First-principles data

[PBEsol + harmonic transition-state theory on rescaled r2SCAN geometries and vibrations] RhAl (Pm-3m), N migration by the interstitial mechanism, under 1 bar each of NH3 and H2, as if the solution stayed dilute and no compound formed (remark: not checked against measurements): log10 of the permeability in atoms/(m s) (100 °C) = -26.5, log10 of the permeability in atoms/(m s) (400 °C) = -4.1, log10 of the permeability in atoms/(m s) (800 °C) = 6.5
[rev-vdW-DF2//r2SCAN+rVV10] clean molybdenum (110) surface, reaction C6H9* + H2 → hexyne + H* at a full inhibitor layer of 3-hexyne (bound by hexyne → C6H9* + ½ H2; 3.3 per nm²), simulation cell cross-section 1.54 nm² (remark: r2SCAN+rVV10 missed its lab check on layers' densities and losses; the reference surface relaxed to a lower form): reaction energy (from the separated reactants to the adsorbed products) = -1.00 eV, reaction energy (from the separated reactants to the separated products) = 1.67 eV, desorption energy of the gaseous product = 2.67 eV
[ωB97X-D3(BJ)] gaseous PbBr2⁺, doublet, cation of: lead dibromide: harmonic wavenumber (mode 1 of 3 in ascending order) = 142 cm-1, harmonic wavenumber (mode 2 of 3 in ascending order) = 159 cm-1, harmonic wavenumber (mode 3 of 3 in ascending order) = 238 cm-1
[HSE06-D3(BJ) on r2SCAN+rVV10 geometries] bilayer InSe (parallel orientation) at sliding coordinate 0.5 (0 = AbbA BccB, 1 = AbbA CaaC), out-of-plane pressure of 0.5 GPa, stacking labeled bottom to top, anions in uppercase (remark: not checked against measurements; sensitive to the layer spacing, which this method didn't relax): energy (enthalpy) relative to AbbA BccB stacking = 34.62 meV per unit cell